Computed values

Within r2SCAN+rVV10, the band of the symmetric Si-C stretch of CH3 bonded to Si (mixed with the motion of the slab's own bonds; 4 modes per cell) on α-cristobalite SiO2(101) with 2.4 OSiMe3 and 2.4 OH per nm² (1.6 nm² cell) (remark: one of several forms of this termination; less sure, as it couples to atoms that were held) is found to have a share of the named motion in the band of 59 %.